Within DFT (r2SCAN), the (010) surface of Pd2P in Cmc21 (8.3 Å film) (remark: doubtful: it includes the strain energy of another functional's geometry) is found to have a surface energy of 1.05 J/m². Ni_Co (next to 4 Si) in tetragonal Co4PSi3Y2 in #99 (1 in 16) was studied in DFT-PBEsol, where its density of states within about 0.4 eV of the Fermi level equals 0.667 states/eV per atom, its spin polarisation near the Fermi level equals 5.77 % and its largest spin moment on one atom equals 0.280 μB. TaCoGe in Pnma was studied in BLYP, where its density of states within about 0.4 eV of the Fermi level equals 0.549 states/eV per atom. Cd_Sr in tetragonal AlBaFO4Sr2 in #140 (1 in 8) was studied in DFT (r2SCAN), where its calculated widest gap near the Fermi level equals 3.704 eV and its calculated gap between filled and empty levels equals 3.704 eV. The (100) surface of LaZnAl in Imm2 (9.2 Å film) was studied in DFT (r2SCAN), where its surface energy equals 1.17 J/m². Within optB88-vdW, the (010) facet of orthorhombic NbRbS3 in #36 (12.2 Å film) (remark: doubtful: it includes the strain energy of another functional's geometry) is found to have a surface energy of 0.31 J/m². cubic Ba2IrO6Sc in #225 was studied in optPBE-vdW, where its density of states within about 0.4 eV of the Fermi level equals 0.423 states/eV per atom, its spin polarisation near the Fermi level equals -23.47 % and its largest spin moment on one atom equals 1.030 μB. Within r²SCAN+rVV10, Ti5WCo4 in P4/mmm is found to have a density of states within about 0.2 eV of the Fermi level of 0.966 states/eV per atom. Ti4Co3Pd in R-3m was studied in DFT-PBEsol, where its volume equals 13.4 Å³ per atom. A sheet of monoclinic MoSe3TaTe in #8 (1 layer) was studied in HSE06+D3(BJ), where its electron affinity equals 5.04 eV. monoclinic Ba4Cu3 in #12 was studied in PBEsol+D3(BJ) (remark: doubtful: it includes the strain energy of another functional's geometry), where its formation energy equals 0.19 eV per atom. V_As (q = 0) (next to 2 As and 1 Pd) in monoclinic As4Ca3Pd2 in #12 (36-atom cell) was studied in DFT-PBEsol, where its density of states within about 0.4 eV of the Fermi level equals 0.350 states/eV per atom. La_Y (q = 0) (site 1 of 2) in tetragonal InLa12Y3 in #123 (32-atom cell) was studied in DFT-PBEsol, where its density of states within about 0.4 eV of the Fermi level equals 1.425 states/eV per atom. BaTaSbO6 in P312 was studied in DFT (r2SCAN), where its transverse speed of sound in a polycrystal equals 2.546 km/s and its elastic Debye temperature equals 337.9 K. tetragonal Pd2Rh5Ru in #139 was studied in r²SCAN+D3(BJ), where its density of states within about 0.4 eV of the Fermi level equals 1.234 states/eV per atom. Within DFT-PBEsol, Ga_Au (next to 9 Au and 3 Sn) in zeta′-Au5Sn (1 in 20) (remark: doubtful) is found to have a density of states within about 0.4 eV of the Fermi level of 0.269 states/eV per atom.